Computed values

Formula	System	Functional	Calculated electronic gap between occupied and empty levels [eV]
wurtzite indium mononitride	neutral indium monovacancy, cell size N_atoms = 36	LDA	0.030